First-principles data

amorphous InGaZnO$_4$ with a low mass density of 5.53 g cm⁻³, O atom (neighbours Ga at 1.82 Å (which has 4 O), Zn at 2.02 Å (5 O), In at 2.08 Å (5 O); 2.38 Å from the defect) at an O vacancy (charge +2; the missing O was bonded to 1 In and 2 Ga; nearest metals In at 2.3 Å, Ga at 2.5 Å, Zn at 2.9 Å, Ga at 3.1 Å and Ga at 3.5 Å), 1 eV line broadening, absolute energy scale set by the measured peak of ZnO | r2SCAN with half a core hole (remark: not checked against measurements; a learned potential made the glass) | absolute height of the 1st of 2 peaks in the oxygen K-edge absorption spectrum: 1.09 Mb | O K-edge XANES peak height (absolute cross section, 2nd of 2 peaks): 1.05 Mb